Compound	Symmetry	Case	lab value	Functional	Remark	Result
orthorhombic Ti₂Co₇(101)	Fmmm	-	-	r2SCAN	-	work function 4.22 eV
triclinic PrTi₆Sb₇O₂₄	P1	-	-	HSE06	4f levels left out	calculated band gap 3.52 eV
ZrWSi	Pnma	(101) surface	-	r2SCAN	-	work function 3.67 eV
Ti2SiC	P63/mmc	interstitial F	-	r2SCAN	-	volume that one added F atom takes up 9.9 Å³; change of the cell's net moment with one F atom added 0.00 μB
tetragonal Cd₄BeS₅	I-4	-	-	HSE06	-	calculated band gap 2.64 eV
rhombohedral Zr₃N₂	R-3m	-	-	r2SCAN	-	density 6.88 g/cm³; energy above competing phases 14 meV/atom; cohesive energy 6.92 eV/atom; states at Fermi level 0.40 per eV per atom
microcline (KAlSi₃O₈)	-	-	-	r2SCAN	-	volume 14.0 Å³/atom
hexagonal Pd₂Si(10-10)	P-62m	-	Pd2Si (P-62m): work function = 5.1 eV	r2SCAN	-	work function 4.68 eV